Calculated properties

crystal & space group & system & theory & remark & result \\
\hline
F-for-O substitution in amorphous Ga-Zn oxide with 2 Ga to every 1 Zn & - & q = +1, F bonded as fluoride to Ga at 1.87 Å, Ga at 2.07 Å and Zn at 2.42 Å & r²SCAN & a learned potential made the glass & highest local vibrational mode frequency of the defect (harmonic, frozen host) 478 cm^-1; Bader charge on that F atom -0.79 e \\
Ru & No. 225 & sheared along [1-10] on (111), cell otherwise free to relax & r²SCAN & - & shear component of the Cauchy stress at an imposed shear strain of 1.4% 2.14 GPa; shear component of the Cauchy stress at an imposed shear strain of 3.5% 5.28 GPa; shear component of the Cauchy stress at an imposed shear strain of 7% 10.9 GPa \\
low-cristobalite SiO$_{2}$(101) (single-silanol coverage: 4.9 nm⁻²) & - & band of the O-H stretch of weakly hydrogen-bonded OH bonded to Si (the lower in wavenumber of 2 such; one mode per cell) at the reacting site before the step O-H* + Si(nPr)Cl3 → O-SiCl3* + C3H8, 1.6 nm² supercell & GGA-PBEsol & - & d$_{avg}$ of the bonds involved in the stretching mode 0.984 angstrom \\
ZrSi$_{2}$ & No. 63 & vacancy-mediated migration of lithium, replacing Si, paired with a vacancy on the Si sublattice, axis lengths c < a < b & RPBE on r²SCAN geometries & not checked against measurements & impurity–vacancy binding energy (positive if attractive) -0.20 eV \\
monoclinic ZrO2 & P21/c & Cl on O's site next to Sc on Zr's site, charge +1, spin 1/2, on the O site with 3 Zr at a mean 2.09 Å, about C1 symmetry, nucleus: O with 4 Zr at 2.16 to 2.27 Å, 2.82 Å from the atom with the most spin & PBEsol on HSE06 geometries & this charge is never the stable one & a$_{iso}$(¹⁷O) -2.95 MHz; A$_{dip}$(¹⁷O) (A∥ = A$_{iso}$ + 2A_dip) -4.67 MHz; ¹⁷O quadrupole coupling constant -0.87 MHz; site spin magnetisation (Voronoi-cell integration) 0.028 electrons \\
Ir_Ti in a-TiSi & - & mean of the per-site values & r²SCAN & not checked against measurements; a learned potential made the glass; some hops differ from the host atom's; sites were chosen for an easy hop of the host's atom & impurity–vacancy binding energy with a neighboring V_Ti (positive values mean attraction) -0.42 eV; vacancy-assisted diffusion activation energy measured from the Ti self-diffusion value (difference of migration barriers, less the binding to the vacancy) 0.17 eV \\
CoSi$_{2}$ & No. 225 & argon atoms randomly occupying cobalt lattice sites, concentration 17% on the cobalt sublattice, 5.8 per 100 sites overall & r²SCAN on PBEsol geometries & the lattice partly rebuilt itself on relaxing; a cell changed shape, which a film might not allow & DOS at E$_{F}$ 0.25 states/(eV atom) \\
the fifth transition state in the aqueous cleavage of the Si-N bond of Si(NH2)2(OH)-N(SiH3)2 (a cluster model of silicon nitride) by H2F3⁻ & - & 3 further explicit waters, etchant at 1 mol/L, associative path; at this point: H transfer & B3LYP-D4/C-PCM & - & distance between the central Si and the leaving N 2.040 angstrom; abs(ν$_{imag}$) 943 cm^-1 \\
decomposition of chemisorbed or physisorbed CH$_{3}$C(C)C(CH)CH$_{3}$ to surface-bound CH$_{3}$C(C)C(C)CH$_{3}$ and H on Al/Ru-terminated RuAl(110) & - & - & harmonic transition-state theory on RPBE//rev-vdW-DF2 & - & log10 of the forward rate coefficient in s⁻¹ at 200 °C 12.1; log10 of the forward rate coefficient in s⁻¹ at 300 °C 12.4; log10 of the forward rate coefficient in s⁻¹ at 400 °C 12.5; log10 of the reverse rate constant in s⁻¹ at 300 °C, per site at unit coverages 8.3 \\
SiHCl$_{3}$* → SiCl$_{3}$* + H* on Ni/Si-terminated NiSi(111) with 8.6 preadsorbed CO per nm² & - & 1.16 nm² surface supercell & RPBE//rev-vdW-DF2 & the surface itself rearranges & transition-state energy relative to the gas-phase reactant 3.25 eV; change in apparent activation energy relative to the clean surface, both measured from the gas phase 2.53 eV \\
non-polar orthorhombic (Pbcn) HfO2 with N on 3.12% of the anion sites and compensating vacancies on 1.56% of the O sites & - & epitaxially constrained to the polar phase's -2% biaxially strained (001) plane, in its own most stable orientation, Hf$_{32}$O$_{61}$N$_{2}$ cell & r²SCAN+rVV10 & - & effective coordination number (ECN) of Hf 5.7; average first-shell bond length of Hf 2.073 angstrom; effective coordination number (ECN) of O 2.9; average first-shell bond length of O 2.076 angstrom; effective coordination number (ECN) of N 2.8; average first-shell bond length of N 2.012 angstrom \\
O$_{2}$ on Ir(111) with 1.9 hfac nm⁻² preadsorbed & - & 1.61 nm² cell, hfac: hexafluoroacetylacetonate & r²SCAN+rVV10//rev-vdW-DF2 & the same calculation in rev-vdW-DF2 missed its lab check on clean surfaces & E$_{ad}$ (negative = bound) -1.36 eV \\